bare Al(111), ordered monolayer of the phosphonic acid C12H27O3P (R-PO(OH)2 → RPO3* + H2, R = dodecyl), 4.84 molecules per nm², 1 per cell by BEEF-vdW on rev-vdW-DF2 geometries (remark: not checked against measurements) → WF of the uncoated surface 4.32 eV
Si0.5Ge0.5(100) with OH at each dimer's Si site and H at its Ge site, arranged on alternate sides of the dimer row, band of the O-H stretch of weakly hydrogen-bonded OH bonded to Si (2 modes per cell) at the reacting site after the step O-H* + SiMe3(NMe2) → O-SiMe3* + HNMe2, A_cell = 1.2 nm² by r²SCAN+rVV10 (remark: one random arrangement of the alloy; the product may have lower forms) → mean length of the bonds involved in the stretch 0.964 angstrom, longitudinal Cartesian force constant between the bonded atoms 48.6 eV/Å², H···C H-bond distance 2.44 angstrom
α-cristobalite SiO2(101) surface with 4.9 single silanol groups per nm², band of the torsion of OH bonded to Hf (one mode per cell) at the reacting site after the step O-Hf(NEtMe)(OH)2* + H2O → O-Hf(OH)3* + HNEtMe (earlier: Hf(NEtMe)4 binds at O-H and loses NEtMe as HNEtMe, then H2O replaces the grafted group's NEtMe with OH, releasing HNEtMe (twice)), A_cell = 1.6 nm² by GGA-PBEsol (remark: not checked against measurements; the product may have lower forms; less sure, as it couples to atoms that were held) → IR band intensity per simulation cell (electric field along the surface normal) 15 km/mol
zinc-blende indium(III) phosphide, defect pair of a Mg-on-In substitution and a S-on-P substitution, charge 0, atom: S with 1 Mg at 2.53 Å and 3 In at 2.62 Å, part of the defect by r²SCAN ΔSCF (remark: such values missed their lab check, which had only other elements; one k-point can split like atoms by about 0.3 eV) → S 2p XPS chemical shift vs. S on the P site (q = +1) -0.32 eV, initial-state component of the S 2p XPS chemical shift, referenced to sulfur substituting for phosphorus in the +1 charge state -0.46 eV, final-state contribution to the S 2p core-level shift relative to S on the P site in charge state +1 0.14 eV
Sr-Nb co-doped Pbcn Hf0.5Zr0.5O2 (6.25 cat.% Sr, 12.5 cat.% Nb), zero external stress, random alloy modelled by one Hf13Zr13Nb4Sr2O64 SQS by r²SCAN+rVV10 → cell volume normalized per cation site 35.94 Å^3
polar orthorhombic (Pca21) HfO2 with Y on 6.25% of the cation sites and Ta on 6.25% of the cation sites, (001) film at 0% biaxial strain, one quasi-random Hf28Y2Ta2O64 cell, uniform polarization reversal with oxygen crossing the cation planes, through Pbcm by HSE06 on r²SCAN+rVV10 geometries → computed E_gap (at the transition state) 5.32 eV
unmodified iridium (111), ordered monolayer of the sulfonic acid C12H26O3S (R-SO3H → RSO3* + ½ H2, R = dodecyl), molecules packed at 5.24 per nm², 1 to a cell by r²SCAN+rVV10 on rev-vdW-DF2 geometries (remark: this kind of calculation missed its lab check; such changes were mostly too negative) → overlayer-induced change in work function ΔW -3.49 eV
gas-phase ligand exchange WH2Cp2 + AlI3 → WHCp2I + AlHI2 by ωB97M-V//ωB97X-D3(BJ) → transmission coefficient κ (Eckart tunneling, highest TS, 100 °C) 1, transmission coefficient κ (Eckart tunneling, highest TS, 200 °C) 1, transmission coefficient κ (Eckart tunneling, highest TS, 300 °C) 1, transmission coefficient κ (Eckart tunneling, highest TS, 400 °C) 1
zinc-blende ZnS, S on the Zn site, charge 0, C3v symmetry, atom: the defect's S, with 3 S as neighbours by r²SCAN (remark: the structure may be metastable in r2SCAN; the structure changed as it relaxed; may depend on the cell's size and k-points) → largest principal self-force constant with all other atoms frozen 7.55 eV/Å², on-site force constant along the intermediate principal axis (all other atoms fixed) 4.17 eV/Å², minimum principal value of the onsite force-constant tensor Φii (all other atoms clamped) 4.13 eV/Å²
fluorinated hexagonal (wurtzite) ZnO(10-10) with a surface F density of 11.9 nm⁻², surface Zn atom (bonded to 2 F and O, and to Cl of the adsorbate; 1.3 Å below the adsorbate-free surface's top heavy atom) beside reacted HCl (split into Cl (on Zn) and H (on O)), coverage = 0.75/nm2 by r²SCAN+rVV10 (remark: the surface is metastable, as it has a lower form; other products may be lower) → min. Zn-F bond distance 1.89 angstrom, maximum Zn–F bond length 1.96 angstrom, bond length d(Zn-O) 2.00 angstrom, bond length between surface Zn and adsorbate Cl 2.28 angstrom
reaction ScBr3(g) + 5/6 Si3H8(g) → ScSi(s) + 3/2 SiBr2(g) + 10/3 H2(g), per ScBr3 consumed by optB88-vdW//rev-vdW-DF2 (remark: this method missed its lab check, putting depositions too far uphill) → reaction energy from total electronic energies 2.19 eV, Gibbs free energy of reaction at 200 °C and 1 bar partial pressure of each gas 0.54 eV, Gibbs free energy of reaction at 300 °C and 1 bar partial pressure of each gas 0.24 eV, Gibbs free energy of reaction at 400 °C and 1 bar partial pressure of each gas -0.07 eV
m-zirconium oxide, defect pair of a C-on-O substitution and a Si-on-Zr substitution, charge +1, spin 1/2, on the O site with 4 Zr at a mean 2.21 Å, about C1 symmetry, nucleus: O with 1 C at 1.43 Å and 3 Zr at 2.14 to 2.41 Å, 1.43 Å from the atom with the most spin by r²SCAN on HSE06 geometries (remark: this charge is never the stable one; in a test radical the isotropic part was over 25% off the all-electron value) → isotropic ¹⁷O hyperfine constant A_iso -26.6 MHz, anisotropic ¹⁷O hyperfine coupling constant b (A∥ = a + 2b) -18.9 MHz